First-principles data

## Hf3Ta2InGaSi (P21/m), (001) surface
r2SCAN results
surface energy σ: 1.94 J/m2

## PI₃ (P6₃)
diffusion Monte Carlo on cohesion (with LDA's fixed nodes) results
cohesive energy E_coh from diffusion quantum Monte Carlo: 1.83 eV per atom